First-principles data

Within DFT-r2SCAN, O vacancy with 2 added H atoms near the amorphous HfO2/amorphous InGaZn4O7 interface (1.8 Å from interface 1 on the amorphous InGaZn4O7 side) (remark: one site in one model; a lower structure may be missing; the passivant doesn't stay bonded at the defect; not checked against measurements) is found to have a binding energy (positive if bound) relative to 2 separate atoms of interstitial H 5.8 Å into the amorphous InGaZn4O7 (Fermi level at the VBM of amorphous InGaZn4O7) of 0.65 eV and a binding energy (positive if bound) relative to 2 separate atoms of interstitial H 5.8 Å into the amorphous InGaZn4O7 (Fermi level at the CBM of amorphous InGaZn4O7) of 0.65 eV.